Computed values

r2SCAN molecular dynamics run on F-exchanged α-quartz SiO₂(0001) (9.7 geminal silanols per nm², 6.3 OH→F exchanges per nm²), one impact of a neutral 25 eV Ar atom, incident along the normal, on a line that passes 0.42 Å from F at the top and 1.70 Å from H 0.1 Å below the top, slab at 0 K, depths below the host's highest atom, negative above it (remark: one trajectory, not a mean) finished: depth of the projectile (at 71.2 fs) = 0.16 Å, depth of the projectile (at 111.7 fs) = 0.21 Å, depth of the projectile (at 152.2 fs) = -0.09 Å, depth of the projectile (at 233.2 fs) = -1.04 Å, depth of the projectile (at 273.7 fs) = -1.57 Å
r2SCAN molecular dynamics run on rearranged form of amorphous Si3N4 with F and NH, one impact of a neutral 25 eV Cl atom, incident along the normal, on a line that passes 1.77 Å from H 0.7 Å above the top and 1.30 Å from N at the top, slab at 0 K, depths below the host's highest atom, negative above it (remark: one trajectory, not a mean; a learned potential made the glass) finished: depth of the projectile (at 46.8 fs) = 0.32 Å, depth of the projectile (at 96.7 fs) = -0.02 Å, depth of the projectile (at 170 fs) = -0.90 Å, depth of the projectile (at 250.4 fs) = -1.78 Å, depth of the projectile (at 331.2 fs) = -2.29 Å
r2SCAN molecular dynamics run on bare m-ZrO₂(1̄11) surface, one impact of a neutral 25 eV Ar atom, incident along the normal, aimed at a point 0.1 Å from the highest Zr atom, on a line that passes 1.71 Å from O at the top and 0.10 Å from Zr 0.9 Å below the top, slab at 0 K, depths below the host's highest atom, negative above it (remark: one trajectory, not a mean) finished: depth of the projectile (at 1.2 fs) = -3.52 Å, depth of the projectile (at 7.1 fs) = -2.87 Å, depth of the projectile (at 13 fs) = -2.22 Å, depth of the projectile (at 18.9 fs) = -1.57 Å, depth of the projectile (at 24.9 fs) = -0.96 Å, depth of the projectile (at 30.2 fs) = -0.62 Å
r2SCAN molecular dynamics run on Si(111) surface terminated by one H per top-layer Si, after replacement of 7.8 per nm² of the H by Br, one impact of a neutral 25 eV Ar atom, incident along the normal, aimed at a point 0.1 Å from the highest Si atom, on a line that passes 0.10 Å from Br 2.2 Å above the top and 0.10 Å from Si at the top, slab at 0 K, depths below the host's highest atom, negative above it (remark: one trajectory, not a mean) finished: depth of the projectile (at 1.2 fs) = -6.10 Å, depth of the projectile (at 7.1 fs) = -5.45 Å, depth of the projectile (at 13 fs) = -4.80 Å, depth of the projectile (at 19.2 fs) = -4.15 Å, depth of the projectile (at 26.8 fs) = -3.62 Å, depth of the projectile (at 33.9 fs) = -3.69 Å
r2SCAN molecular dynamics run on fluorinated (1̄11)-oriented surface of monoclinic-phase HfO₂ with fluorine at 18.3 atoms per square nanometre, one impact of a neutral 25 eV Cl atom, incident along the normal, aimed at a point 0.1 Å from the highest Hf atom, on a line that passes 0.54 Å from F 1.8 Å above the top and 0.10 Å from Hf at the top, slab at 0 K, depths below the host's highest atom, negative above it (remark: one trajectory, not a mean) finished: depth of the projectile (at 0.8 fs) = -4.94 Å, depth of the projectile (at 6.2 fs) = -4.31 Å, depth of the projectile (at 11.6 fs) = -3.68 Å, depth of the projectile (at 17.3 fs) = -3.06 Å, depth of the projectile (at 21.1 fs) = -2.71 Å, depth of the projectile (at 25.4 fs) = -2.41 Å
r2SCAN molecular dynamics run on clean (110)-oriented molybdenum surface, one impact of a neutral 25 eV Ne atom, incident along the normal, on a line that passes 0.87 Å from Mo at the top and 0.84 Å from Mo 2.1 Å below the top, slab at 0 K, depths below the host's highest atom, negative above it (remark: one trajectory, not a mean) finished: depth of the projectile (at 0.8 fs) = -3.62 Å, depth of the projectile (at 5 fs) = -2.97 Å, depth of the projectile (at 9.3 fs) = -2.32 Å, depth of the projectile (at 13.5 fs) = -1.67 Å, depth of the projectile (at 19.6 fs) = -0.97 Å, depth of the projectile (at 27 fs) = -0.84 Å
r2SCAN molecular dynamics run on bare Ge(100), with buckled dimers (p(2×2)), one impact of a neutral 15 eV Ar atom, incident along the normal, aimed at a point 0.1 Å from the highest Ge atom, on a line that passes 0.10 Å from Ge at the top and 1.87 Å from Ge 1.6 Å below the top, slab at 0 K, at the moment of the greatest force on the projectile (remark: the slab is thin for this impact; one trajectory, not a mean) finished: depth of the projectile (below the host's highest atom, negative above it) = -1.48 Å
r2SCAN molecular dynamics run on ML WSe₂, one impact of a neutral 5 eV H atom, incident along the normal, on a line that passes 0.51 Å from Se at the top and 1.48 Å from W 1.7 Å below the top, slab at 0 K, depths below the host's highest atom, negative above it (remark: one trajectory, not a mean) finished: depth of the projectile (at 11.4 fs) = -1.12 Å, depth of the projectile (at 13.5 fs) = -1.34 Å, depth of the projectile (at 17.6 fs) = -1.79 Å, depth of the projectile (at 21.7 fs) = -2.27 Å, depth of the projectile (at 25.8 fs) = -2.74 Å, depth of the projectile (at 29.9 fs) = -3.20 Å